Calculations on half-Heusler TiFeSb with r²SCAN yield a reflectance (λ = 450 nm) of 46 %, a reflectance (λ = 550 nm) of 41 %, a reflectance (λ = 633 nm) of 40 % and a reflectance (λ = 650 nm) of 40 %.
Calculations on CaSc₃Au₄ (R-3m, No. 166) with r²SCAN yield a reflectance (λ = 450 nm) of 33 %, a reflectance (λ = 550 nm) of 38 %, a reflectance (λ = 633 nm) of 51 % and a reflectance (λ = 650 nm) of 53 %.
Calculations on BaPt₂Zn₉ (I4₁/amd, No. 141) with r²SCAN yield a reflectance (λ = 450 nm) of 57 %, a reflectance (λ = 550 nm) of 60 %, a reflectance (λ = 633 nm) of 65 % and a reflectance (λ = 650 nm) of 65 %.
Calculations on Ni2SnP (Pnma) with r²SCAN yield a reflectance (λ = 450 nm) of 50 %, a reflectance (λ = 550 nm) of 56 %, a reflectance (λ = 633 nm) of 60 % and a reflectance (λ = 650 nm) of 61 %.
With r²SCAN, we obtain for Y2AgZn3Ga4 (P-4m2) a reflectance (λ = 450 nm) of 55 %, a reflectance (λ = 550 nm) of 57 %, a reflectance (λ = 633 nm) of 58 % and a reflectance (λ = 650 nm) of 59 %.
Calculations on AcAmN₂ (R-3m, No. 166) with r²SCAN yield a reflectance (λ = 450 nm) of 28 %, a reflectance (λ = 550 nm) of 33 %, a reflectance (λ = 633 nm) of 28 % and a reflectance (λ = 650 nm) of 27 %.
With r²SCAN, we obtain for Cu₆GaGe (P-6m2, No. 187) a reflectance (λ = 450 nm) of 53 %, a reflectance (λ = 550 nm) of 64 %, a reflectance (λ = 633 nm) of 54 % and a reflectance (λ = 650 nm) of 54 %.
Calculations on In₂Sn₂Bi₃ (Cmmm, No. 65) with r2SCAN+rVV10 yield a reflectance (λ = 450 nm) of 83 %, a reflectance (λ = 550 nm) of 85 %, a reflectance (λ = 633 nm) of 86 % and a reflectance (λ = 650 nm) of 86 %.
With r²SCAN, we obtain for V₈Mn (I4/mmm, No. 139) a reflectance (λ = 450 nm) of 53 %, a reflectance (λ = 550 nm) of 57 %, a reflectance (λ = 633 nm) of 58 % and a reflectance (λ = 650 nm) of 58 %.
Calculations on V₆IrAl (Pm-3, No. 200) with r²SCAN yield a reflectance (λ = 450 nm) of 62 %, a reflectance (λ = 550 nm) of 63 %, a reflectance (λ = 633 nm) of 63 % and a reflectance (λ = 650 nm) of 64 %.
Calculations on Sr₂Ge₂Bi (Cmmm, No. 65) with r2SCAN+rVV10 yield a reflectance (λ = 450 nm) of 45 %, a reflectance (λ = 550 nm) of 39 %, a reflectance (λ = 633 nm) of 36 % and a reflectance (λ = 650 nm) of 35 %.
With r²SCAN, we obtain for Sc₅NiRu₄ (P4/mmm, No. 123) a reflectance (λ = 450 nm) of 39 %, a reflectance (λ = 550 nm) of 41 %, a reflectance (λ = 633 nm) of 38 % and a reflectance (λ = 650 nm) of 38 %.